Simulation summary

With rev-vdW-DF2, we obtain for CH$_{3}$C(CH$_{2}$)(CH$_{3}$)NH$_{2}$_ads on copper (111) a nearest surface Cu distance from adsorbate C of 2.02 Å, a nearest surface Cu distance from adsorbate N of 2.09 Å, a maximum C-C bond length within the adsorbate of 1.54 Å and a C-N bond length of the adsorbed species of 1.50 Å.